crystal & symmetry & functional & conduction-band effective mass [m0] \\
\hline
CaSn$_{5}$Te$_{6}$ & C2/m, No. 12 & DFT-HSE06 & 0.14 \\